r2SCAN run on Hf2CoB2 (space group P4/mbm) finished: average volume of hafnium atoms by Bader partitioning = 12.2 Å^3, average volume of cobalt atoms by Bader partitioning = 14.3 Å^3, average volume of boron atoms by Bader partitioning = 11.7 Å^3